First-principles data

Within r2SCAN+rVV10, one Ni atom on a free-standing 1H-WSe2 sheet with an isolated W vacancy (at the transition state for passing through) (remark: the saddle is unconfirmed) is found to have a height above the sheet's mid-plane of 0.00 Å, a Bader charge of Ni of 0.52 e, a Hirshfeld moment of Ni of 0.83 μB, a net spin moment of 4 μB, a shortest Ni-Se distance of 2.36 Å and a deformation energy of the sheet of 0.30 eV.

Within r2SCAN+rVV10, single Ag atom on S-deficient freestanding monolayer 1T-PtS2, one S atom removed from the top surface (where it lands from below) (remark: this method missed its lab check) is found to have a height above the sheet's mid-plane of -2.57 Å.

one Pt atom on free-standing monolayer 1T-HfSe2 with one Se vacancy in the upper face (at the transition state for passing through) was studied in r2SCAN+rVV10, where its height above the sheet's mid-plane equals 0.10 Å, its Bader charge of Pt equals -1.06 e, its Hirshfeld moment of Pt equals 0.00 μB, its net spin moment equals 0 μB, its shortest Pt-Hf distance equals 2.50 Å and its deformation energy of the sheet equals 1.00 eV.

isolated W atom on defective free-standing ML 1H-MoS2 (one V_S, upper S sublayer) (where it lands from below) was studied in r2SCAN+rVV10 (remark: this method missed its lab check), where its height above the sheet's mid-plane equals -1.54 Å.

Within r2SCAN+rVV10, one tin atom on an unsupported hexagonal BN monolayer with a 21.8° tilt boundary of five- and seven-membered rings, with N-N bonds (where it lands from below) (remark: this method missed its lab check) is found to have a height above the sheet's mid-plane of -2.11 Å.

one antimony atom on an unsupported hexagonal BN monolayer with a 21.8° tilt boundary of five- and seven-membered rings, with B-B bonds (where it lands from below) was studied in r2SCAN+rVV10 (remark: this method missed its lab check), where its height above the sheet's mid-plane equals -2.47 Å.

one Pt atom on suspended single-layer 1H-WSe2 with one O substituting for Se on the upper side (where it lands from below) was studied in r2SCAN+rVV10 (remark: this method missed its lab check), where its height above the sheet's mid-plane equals -2.80 Å.

Within r2SCAN+rVV10, one Mo atom on free-standing monolayer InSe with one Se vacancy in the upper face (at its deepest site) is found to have a height above the sheet's mid-plane of 0.01 Å, a Bader charge of Mo of 0.14 e, a Hirshfeld moment of Mo of 1.60 μB, a net spin moment of 2 μB, a shortest Mo-In distance of 2.68 Å and a shortest Mo-Se distance of 2.82 Å.